Simulation summary

[r2SCAN+rVV10] Ga5As4P [C2221, No. 20]: density = 5.13 g/cm³, energy above competing phases = 4 meV/atom, cohesive energy = 3.55 eV/atom
[r2SCAN meta-GGA] Cu5C2S [P1, No. 1], spin polarization neglected: density = 6.00 g/cm³, cohesive energy = 4.70 eV/atom, states at Fermi level = 0.15 per eV per atom
[r2SCAN meta-GGA] In4C [P-43m]: density = 6.90 g/cm³, cohesive energy = 2.83 eV/atom, states at Fermi level = 0.411 per eV per atom
[r2SCAN+rVV10] NbWMn4GaGe [R3m, No. 160]: density = 9.27 g/cm³, energy above competing phases = 204 meV/atom, cohesive energy = 4.57 eV/atom, states at Fermi level = 0.38 per eV per atom